Simulation summary

crystal & space group & case & method & volume per atom [Å³/atom] \\
\hline
YSc$_{3}$O$_{8}$ & #8 & (010) in-plane biaxial strain of -0.8% & r²SCAN & 11.1 \\